DFT results

Calculations on an O atom (bonded to 1 In, 1 Ga and 1 Zn; 3.91 Å from the defect) at interstitial H (charge -1; as a hydroxyl; nearest metals Zn at 2.5 Å, In at 2.6 Å, Zn at 2.9 Å, In at 2.9 Å and Zn at 3.4 Å) in amorphous In-Ga-Zn oxide (In:Ga:Zn = 1:1:4) with HSE06 on r2SCAN geometries (remark: such values missed their lab check; a learned potential made the glass; metals trap two of the electrons, and in HSE06 such forms are almost never as stable as charge +1; includes a lasting rearrangement of the glass) yield a ¹⁷O quadrupole coupling C_Q (eQV_zz/h) of 5.31 MHz.

With PBEsol on rescaled r2SCAN geometries, we obtain for a self-supporting film (orientation (101), thickness 1.25 nm) of iridium monosilicide (Pnma) (18 atomic layers, both faces Ir-terminated and cut 0.21 Å above the next Si layer, 300 K, current along [010]) (remark: not checked against measurements; functionals differ widely on its moments) a conductance per unit width in the ballistic limit (Fermi energy shifted by -0.2 eV) of 8.61 G₀/nm, a conductance per unit width in the ballistic limit (Fermi energy shifted by -0.1 eV) of 10.2 G₀/nm, a conductance per unit width in the ballistic limit (Fermi energy shifted by +0.1 eV) of 10.3 G₀/nm and a conductance per unit width in the ballistic limit (Fermi energy shifted by +0.2 eV) of 10.3 G₀/nm.

Calculations on AlN:Be,Ge (25 and 25 cat%, respectively), layered hexagonal structure with the layers fixed flat (stress-free, one quasi-random Al24Be12Ge12N48 cell) with GGA-PBEsol (remark: not checked against measurements) yield an energy difference from the wurtzite phase, E − E_wurtzite of 342.0 meV per formula unit.

With r2SCAN ΔSCF, we obtain for an O atom (neighbours Ga at 1.85 Å (which has 4 O), Zn at 2.03 Å (4 O), Zn at 2.04 Å (4 O), Zn at 2.07 Å (5 O)) in amorphous ternary oxide containing gallium and zinc in a mole ratio of 1 to 1 (defect-free, quenched sample 8) (remark: not checked against measurements; a learned potential made the glass) an O 1s core-level binding energy shift relative to the O average in the defect-free film of 0.05 eV.

With HSE06 ΔSCF on r2SCAN+rVV10 geometries, we obtain for a surface O atom (bonded to 5 La; 3.3 Å below the adsorbate-free surface's top heavy atom) beside the adsorbed product of the step O-AlCl2* + H2O → O-AlCl(OH)* + HCl (earlier: AlCl3 monomer binds at O-H and loses Cl as HCl) on hydroxylated hexagonal La2O3(0001), with 10.0 OH per nm² (coverage 0.83 per nm²) (remark: its lab check passed, but had no case like this; one of several forms of this termination; the surface is metastable, as it has a lower form; the substrate's O line converged slowly; the product may have lower forms; a little less sure, as it converged slowly) an EB(O 1s) − EB(substrate O 1s) of -0.48 eV.

With rev-vdW-DF2, we obtain for an ordered monolayer of the alkene C13H27N (Ge-H* + R-CH=CH2 → Ge-CH2CH2R*, R = 11-aminoundecyl) on Ge(100)-(2×1), with one H on each dimer atom (3.13 molecules per nm², 1 per cell) (remark: this kind of calculation missed its lab check; such changes were mostly too negative) a work function shift ΔΦ on coating (vacuum-level step, excluding band bending) of -1.31 eV.

With r2SCAN+rVV10, we obtain for the band of the Hf-O stretch of O bonded to C and Hf (one mode per cell) at the reacting site after the step Si-H* + Hf(MeCp)2Me(OMe) → Si-Hf(MeCp)2(OMe)* + CH4 on (2×1)-reconstructed Si(100) surface with each dimer atom capped by a single H (1.2 nm² cell) (remark: the product may have lower forms) an average length of the bonds undergoing the stretching vibration of 1.928 Å and an interatomic force constant along the bond axis, from the Cartesian Hessian of 20.4 eV/Å².

With rev-vdW-DF2, we obtain for CH2C(O)CHC(CH)O* dissociation into CH2C(O)CHCO* and CH* on Pt(111) (remark: not checked against measurements) an energy change of the surface reaction, each species adsorbed on its own of -0.70 eV.